We ran DFT-PBEsol on Fe substituting for Cu in KCuF3 (Pm-3m) (1 in 7) and found that its maximum site-projected spin moment is 3.858 μ_B.

When the Mo_Al defect in 3R-AlAgO₂ (1 of 7 replaced) is calculated with DFT-HSE06 (remark: doubtful: two programs disagree under PBEsol), the maximum site-projected spin moment is 2.497 μ_B.

We ran DFT-r2SCAN on the neutral V_O defect (site 2 of 8) in ordered Hf₀.₅Ti₀.₅SiO₄ (Cm, No. 8) (supercell size: 36 atoms) (remark: doubtful) and found that its maximum site-projected spin moment is 0.362 μ_B.

We ran DFT-r2SCAN on Ba₂ScFeO₆ (barium scandium iron oxide) (Fm-3m, No. 225) (remark: not the ground state) and found that its maximum site-projected spin moment is 2.438 μ_B.

We ran r²SCAN+D3(BJ) on Re at the Sn position in α-PbO2-type tin dioxide (Pbcn) (site fraction 1/8) (remark: doubtful: differences from other cells or methods may come from unequal k-meshes, smearings or other settings) and found that its maximum site-projected spin moment is 1.740 μ_B.

When Cu₃CaSi₄O₁₂ (Im-3, No. 204) is calculated with DFT (LDA), the maximum site-projected spin moment is 0.587 μ_B.

We ran DFT-PBEsol on the (110) facet of FrRbMnF₆ (francium rubidium manganese fluoride) (F-43m, No. 216) (film thickness 9.4 Å) and found that its maximum site-projected spin moment is 2.482 μ_B.

When the Sb_Te defect (6-fold site) in La₂Te₃MoO₁₂ (Pnma, No. 62) (1 of 12 replaced) is calculated with AM05 (remark: doubtful: differences from other cells or methods may come from unequal k-meshes, smearings or other settings), the maximum site-projected spin moment is 0.242 μ_B.

When a (110)-oriented film of TiVO₄ (titanium vanadium oxide) (~14 Å slab cut parallel to the {112} planes of the tetragonal parent structure) is calculated with DFT-HSE06, the maximum site-projected spin moment is 1.256 μ_B.

We ran DFT-PBEsol on the (100) facet of Rb₂NaMnF₆ (rubidium sodium manganese fluoride) (I4/mmm, No. 139) (film thickness 5.9 Å) and found that its maximum site-projected spin moment is 3.274 μ_B.

We ran TM on the Te_Cu defect in rhombohedral beta-CuCNS (1 of 8 replaced) (remark: doubtful: differences from other cells or methods may come from unequal k-meshes, smearings or other settings) and found that its maximum site-projected spin moment is 0.400 μ_B.

When MnCO₃ (P2/c, No. 13) is calculated with DFT-HSE06 (remark: not the ground state), the maximum site-projected spin moment is 4.477 μ_B. Experimentally, MnCO3 (calcite, R-3c) has an ordered moment of 5 μB (for Mn).

We ran AK13 on MgMoF₅ (magnesium molybdenum fluoride) (C2/c, No. 15) (remark: not the ground state) and found that its maximum site-projected spin moment is 2.755 μ_B.

When MnCu₂SiSe₄ (I-42m, No. 121) is calculated with DFT-PBEsol, the maximum site-projected spin moment is 4.167 μ_B.

When the (001) facet of In₂VO₅ (indium vanadium oxide) (Cmcm, No. 63) (film thickness 10.3 Å) is calculated with DFT-r2SCAN, the maximum site-projected spin moment is 0.783 μ_B.

We ran HISS on As substituting for Se (8-fold site) in CmSe2 (P4/nmm) (1 in 16) and found that its maximum site-projected spin moment is 6.849 μ_B.

We ran DFT-r2SCAN on intermetallic Mn₂CoAl (F-43m, No. 216) and found that its maximum site-projected spin moment is 3.663 μ_B.

When the P_S defect (next to 1 Ba and 5 Sr) in ordered Ba₀.₂₅Sr₀.₇₅S (Cmmm, No. 65) (1 of 16 replaced) is calculated with DFT-r2SCAN (remark: doubtful: two programs disagree under PBEsol), the maximum site-projected spin moment is 0.669 μ_B.

When Sr₃HfFe₂O₉ (strontium hafnium iron oxide) (P-3m1, No. 164) is calculated with DFT-r2SCAN, the maximum site-projected spin moment is 3.362 μ_B.

When GdCuS₂ (gadolinium copper sulfide) (P2₁/c, No. 14) is calculated with DFT-HSE06, the maximum site-projected spin moment is 7.018 μ_B.

We ran r²SCAN+D4 on a neutral P vacancy in B6PAs3Sb2 (P3m1) (48-atom cell) (remark: doubtful: the cell, or its vacuum, may be too small for this result) and found that its maximum site-projected spin moment is 0.414 μ_B.

When ErSeI (Pmmn, No. 59) is calculated with HISS (remark: not the ground state), the maximum site-projected spin moment is 2.999 μ_B.

We ran PBEsol+D3 on BGe₁₁N₁₆ (P1, No. 1) (remark: doubtful) and found that its maximum site-projected spin moment is 0.130 μ_B.

We ran HLE16 on FeBi₂F₈ (iron bismuth fluoride) (C2/m, No. 12) and found that its maximum site-projected spin moment is 3.738 μ_B.